When O substituting for N (ON) in Ti₂CN (space group No. 166) (14.3% O doping) is calculated with vdW-DF2, the D(E) averaged from about 0.4 eV below to about 0.4 eV above EF is 0.351 states/eV per atom.
When B substituting for C (BC) (next to 6 Hf) in HfNbAlC (hafnium niobium aluminum carbide) (space group No. 164) (1 in every 8 substituted) is calculated with DFT-r2SCAN, the D(E) averaged from about 0.4 eV below to about 0.4 eV above EF is 0.352 states/eV per atom.
We ran AM05 on Cd substituting for Fe (CdFe) in LiNbO3-type FeInO₃ (space group No. 161) (12.5% Cd doping) (remark: not the ground state) and found that its D(E) averaged from about 0.4 eV below to about 0.4 eV above EF is 0.455 states/eV per atom, its DOS spin polarization near EF is -32.52 %, its total spin moment ms of the cell is 33.5 μ_B and its maximum site-projected spin moment is 3.934 μ_B.
When a neutral Co-on-Ga antisite (CoGa) (12-fold site) in intermetallic TiCoGa₅ (space group No. 123) (28-atom simulation cell) is calculated with DFT-PBEsol, the D(E) averaged from about 0.4 eV below to about 0.4 eV above EF is 0.431 states/eV per atom.
We ran rSCAN on a neutral O interstitial in Ir2P (space group Fm-3m) (24-atom cell) and found that its D(E) averaged from about 0.4 eV below to about 0.4 eV above EF is 0.353 states/eV per atom.
We ran DFT-PBEsol on TiAlGa2O6 (space group R3) and found that its D(E) averaged from about 0.4 eV below to about 0.4 eV above EF is 0.344 states/eV per atom, its DOS spin polarization near EF is 94.17 %, its maximum site-projected spin moment is 0.636 μ_B and its TiAl₃O₆–TiGa₃O₆ mixing energy (R3 endmembers as reference) is 4.629 meV per atom.
When a sheet of Ta2Pt2S6TeSe is calculated with DFT-PBE, the D(E) averaged from about 0.4 eV below to about 0.4 eV above EF is 0.441 states/eV per atom and the enthalpy of mixing from the two-dimensional end members TaPtS₃Se and TaPtS₃Te of the same structure type is -0.295 meV per atom.
When Se substituting for Cl (SeCl) in ordered Hf₀.₅Zr₀.₅Br₁.₅Cl₁.₅ (space group No. 157) (11.1% Se doping) is calculated with rev-vdW-DF2, the D(E) averaged from about 0.4 eV below to about 0.4 eV above EF is 0.162 states/eV per atom.
When tetragonal Pt₂Si is calculated with DFT-PBE, the D(E) averaged from about 0.4 eV below to about 0.4 eV above EF is 0.269 states/eV per atom.
When Fe substituting for Cu (FeCu) in S-Al₂CuMg (1 in every 8 substituted) is calculated with DFT-r2SCAN, the D(E) averaged from about 0.4 eV below to about 0.4 eV above EF is 0.342 states/eV per atom.
When intermetallic AlFe₃Co₂Ni₂ (space group No. 107) is calculated with DFT-PBEsol, the D(E) averaged from about 0.4 eV below to about 0.4 eV above EF is 0.980 states/eV per atom, the DOS spin polarization near EF is -62.29 %, the maximum site-projected spin moment is 2.729 μ_B and the Fe₂CoNi–Al₂CoNi mixing energy (P4/mmm endmembers as reference) is -5.468 meV per atom.
When Zr substituting for Ti (ZrTi) (site 1 of 2) in ordered Hf₀.₂₅Ti₀.₇₅N (space group No. 65) (1 in every 12 substituted) is calculated with DFT-PBEsol, the D(E) averaged from about 0.4 eV below to about 0.4 eV above EF is 0.397 states/eV per atom.
We ran DFT (LDA) on a neutral Mn-on-Zn antisite in ZnMn2Se4 (space group I41/amd) (28-atom cell) and found that its D(E) averaged from about 0.4 eV below to about 0.4 eV above EF is 0.552 states/eV per atom, its DOS spin polarization near EF is 31.05 %, its total spin moment ms of the cell is 36.33 μ_B and its maximum site-projected spin moment is 4.188 μ_B.
We ran DFT-PBE on TaSiC2 (space group P63mc) and found that its D(E) averaged from about 0.4 eV below to about 0.4 eV above EF is 0.342 states/eV per atom.
We ran DFT-r2SCAN on L10 PdNi and found that its D(E) averaged from about 0.4 eV below to about 0.4 eV above EF is 1.163 states/eV per atom, its DOS spin polarization near EF is -73.58 % and its maximum site-projected spin moment is 0.977 μ_B.
We ran optB88-vdW on PtAu (space group P4/mmm) (remark: doubtful) and found that its D(E) averaged from about 0.4 eV below to about 0.4 eV above EF is 0.840 states/eV per atom.
When a neutral vacancy on the Ti sublattice (VTi) in ordered Zr₀.₅Ti₀.₅Si (space group No. 26) (32-atom simulation cell) is calculated with DFT-PBEsol, the D(E) averaged from about 0.4 eV below to about 0.4 eV above EF is 0.441 states/eV per atom.
We ran PBE+rVV10L on intermetallic MnFeNi₆ (space group No. 123) and found that its D(E) averaged from about 0.4 eV below to about 0.4 eV above EF is 0.824 states/eV per atom, its DOS spin polarization near EF is -21.59 % and its maximum site-projected spin moment is 3.227 μ_B.
We ran optB88-vdW on ordered Hf₀.₅Zr₀.₅N (space group No. 156) and found that its D(E) averaged from about 0.4 eV below to about 0.4 eV above EF is 0.323 states/eV per atom.
When a neutral vacancy on the Ag sublattice (VAg) in intermetallic AgAl (space group No. 187) (36-atom simulation cell) is calculated with DFT-PBEsol, the D(E) averaged from about 0.4 eV below to about 0.4 eV above EF is 0.244 states/eV per atom.
When Cu2Sb (space group P4/nmm) is calculated with LAK, the D(E) averaged from about 0.4 eV below to about 0.4 eV above EF is 0.274 states/eV per atom.
When rocksalt ZrN (space group No. 225) is calculated with DFT-PBEsol, the D(E) averaged from about 0.4 eV below to about 0.4 eV above EF is 0.313 states/eV per atom.
We ran DFT (LDA) on Sb substituting for Te (site 2 of 4) in MoTe2 (space group P21/m) (6.25% Sb) and found that its D(E) averaged from about 0.4 eV below to about 0.4 eV above EF is 0.372 states/eV per atom.
We ran DFT-PBEsol on intermetallic Ni₂Au₂In₃Sn₃ (space group No. 156) and found that its D(E) averaged from about 0.4 eV below to about 0.4 eV above EF is 0.345 states/eV per atom.